Simulation summary

crystal	space group	case	experiment	functional	remark	result
monoclinic In2GaAl2Sb5	Cm, monoclinic	Ge_Al defect (site 1 of 2), 1-in-6 replacement	-	DFT (PBE)	-	cell length a 7.870 Å; b-axis length 4.543 Å; unit cell dimension c 18.58 Å; average bond length at the dopant site (4 nearest neighbors) 2.782 Å; ΔV_atom/V_atom 0.658 %
ZnGaAlO4	Imma	Li substituting for Zn, 1 in 4	-	DFT (PBEsol)	-	cell length a 5.749 Å; b-axis length 5.848 Å; unit cell dimension c 8.237 Å; average bond length at the dopant site (4 nearest neighbors) 1.969 Å; ΔV_atom/V_atom -0.507 %
monoclinic CdHgTe2	Cm, monoclinic	Ag_Cd defect (site 3 of 3), 1-in-9 replacement	-	DFT (PBEsol)	-	cell length a 15.21 Å; b-axis length 4.590 Å; unit cell dimension c 12.92 Å; average bond length at the dopant site (4 nearest neighbors) 2.729 Å; ΔV_atom/V_atom -1.125 %
tetragonal NbSi2C3	I-4m2, tetragonal	Ta_Nb defect, 1-in-5 replacement	-	DFT (PBEsol)	-	cell length a 3.161 Å; unit cell dimension c 13.91 Å; average bond length at the dopant site (4 nearest neighbors) 2.066 Å; ΔV_atom/V_atom 0.020 %
HfTe2	P63mc	-	-	PBE+D3(BJ)	-	cell length a 3.883 Å; unit cell dimension c 13.41 Å; density 8.227 g cm⁻³; mean distance to the closest neighbouring atom 2.871 Å; average spacing between neighboring layers 6.704 Å
rock-salt PbSe	Fm-3m	-	a = 6.12 Å (rock-salt, 300 K), density 8.269 g/cm³ (clausthalite, X-ray)	DFT (PBE)	-	cell length a 6.219 Å; density 7.904 g cm⁻³; mean distance to the closest neighbouring atom 3.109 Å; Pb–neighbour distance averaged over the 6 closest atoms 3.109 Å
AlB2-type TiB2	P6/mmm, hexagonal	-	a = 3.03, c = 3.23 Å (AlB2 type)	r2SCAN meta-GGA	-	cell length a 3.027 Å; unit cell dimension c 3.228 Å
CdSbSe3	-	sheet	-	DFT (PBEsol)	-	cell length a 6.717 Å; geometric thickness (center to center of the outermost atoms) 3.739 Å
monoclinic BiSb3SeTe5	Cm, monoclinic	-	-	DFT (PBEsol)	-	cell length a 19.96 Å; b-axis length 4.253 Å; unit cell dimension c 7.378 Å; density 6.898 g cm⁻³; mean distance to the closest neighbouring atom 2.965 Å; angle between the a and c axes of the conventional cell 97.07 °
hexagonal InGaSe2	P-6m2, hexagonal	Pb_In defect, 12.5% Pb-doped	-	r2SCAN+D3(BJ)	-	cell length a 3.896 Å; unit cell dimension c 16.63 Å; average bond length at the dopant site (4 nearest neighbors) 2.827 Å; ΔV_atom/V_atom 1.213 %
TiVS2Se2	P3m1	Cl substituting for S (next to 3 Ti), 25% Cl	-	PBE+D3(BJ)	-	cell length a 3.291 Å; unit cell dimension c 12.16 Å; average bond length at the dopant site (3 nearest neighbors) 2.498 Å; ΔV_atom/V_atom 0.950 %
monoclinic Li2CuO2	C2/m, monoclinic	Ag_Cu defect, 1-in-5 replacement	-	DFT (PBEsol)	-	cell length a 4.712 Å; b-axis length 9.237 Å; unit cell dimension c 2.949 Å; average bond length at the dopant site (4 nearest neighbors) 2.121 Å; ΔV_atom/V_atom 2.920 %
monoclinic Ag3Cu5O4	Pm, monoclinic	N_O defect (next to 1 Cu), 12.5% N-doped	-	DFT (PBEsol)	-	cell length a 4.470 Å; b-axis length 6.331 Å; unit cell dimension c 6.052 Å; mean dopant–nearest-neighbour distance 1.778 Å; ΔV_atom/V_atom -0.415 %
orthorhombic PtGe	-	Sn_Ge defect, 1-in-16 replacement	-	DFT (PBEsol)	-	cell length a 5.785 Å; b-axis length 3.711 Å; unit cell dimension c 6.106 Å; average bond length at the dopant site (6 nearest neighbors) 2.684 Å; ΔV_atom/V_atom 1.246 %
tetragonal Ba2HfRuO6	P4/mmm, tetragonal	-	-	r2SCAN meta-GGA	not the ground state	cell length a 4.093 Å; unit cell dimension c 8.187 Å
trigonal CuFeOSe	P3m1, trigonal	-	-	DFT (PBE)	not the ground state	cell length a 3.480 Å; unit cell dimension c 5.987 Å